DFT results

crystal	space group	case	theory	remark	result
m-HfO2	-	Ni at the Hf position, charge -1, spin 1/2, about C1 symmetry, nucleus: O with 2 Hf at 2.01 to 2.08 Å and 1 Ni at 2.14 Å, 2.14 Å from the atom with the most spin	HSE06	the ground state is unsure	isotropic hyperfine parameter a for ¹⁷O -55.9 MHz; oxygen-17 anisotropic hyperfine constant b, defined by A∥ = a + 2b -11.9 MHz; e²qQ/h for ¹⁷O -2.30 MHz; quadrupolar asymmetry parameter ηQ 0.40; integrated spin magnetization in the atom's Voronoi volume 0.068 electrons; site-projected net spin of s character (PAW sphere) 0.007 electrons
InGaZnO4	P2/m	Si–vacancy complex (Si(Ga)–Vac(Zn)), Ga and Zn ordered in rows, charge 0, spin 1/2, about C1 symmetry, nucleus: O with 2 Ga at 1.87 to 2.18 Å and 2 Zn at 2.01 to 2.03 Å, 2.54 Å from the atom with the most spin	DD-PBE0 on HSE06 geometries	this charge is never the stable one	isotropic hyperfine parameter a for ¹⁷O -12.6 MHz; oxygen-17 anisotropic hyperfine constant b, defined by A∥ = a + 2b -13.4 MHz; e²qQ/h for ¹⁷O -2.92 MHz; integrated spin magnetization in the atom's Voronoi volume 0.073 electrons
α-quartz SiO2	-	As–C complex (As(Si)–C(O)), charge 0, spin 1/2, about C1 symmetry, nucleus: O with 1 Si at 1.61 Å and 1 As at 1.79 Å, 2.67 Å from the atom with the most spin	r2SCAN on HSE06 geometries	in a test radical the isotropic part was over 25% off the all-electron value	isotropic hyperfine parameter a for ¹⁷O -14.5 MHz; oxygen-17 anisotropic hyperfine constant b, defined by A∥ = a + 2b -3.57 MHz
α-Al2O3	-	N at the O position, charge 0, spin 1/2, about C2 symmetry, nucleus: O with 4 Al at 1.86 to 1.97 Å, 2.87 Å from the atom with the most spin, mean of 2 alike	HSE06	-	isotropic hyperfine parameter a for ¹⁷O -3.40 MHz; oxygen-17 anisotropic hyperfine constant b, defined by A∥ = a + 2b -2.40 MHz; e²qQ/h for ¹⁷O 2.38 MHz; quadrupolar asymmetry parameter ηQ 0.50; integrated spin magnetization in the atom's Voronoi volume 0.012 electrons; site-projected net spin of s character (PAW sphere) 0.001 electrons